DFT results

Within optB88-vdW//rev-vdW-DF2, CF₃C(O)O adsorbed on the Rh (111) facet (remark: the same calculation in rev-vdW-DF2 missed its lab check) is found to have a ΔE_form (ref. H₂O(g), CH₄(g), HF(g), H₂(g)) of 3.51 eV.
ThCr2Si2-type YIr₂Si₂ (r2SCAN structure) was studied in HSE06 hybrid DFT, where its G/A (ballistic) across (001) equals 0.509 ×10¹⁵ S/m², its G/A (ballistic) across (100) equals 0.365 ×10¹⁵ S/m², its G/A (ballistic) across (110) equals 0.349 ×10¹⁵ S/m², its G/A (ballistic) across (101) equals 0.393 ×10¹⁵ S/m² and its G/A (ballistic) across (111) equals 0.373 ×10¹⁵ S/m².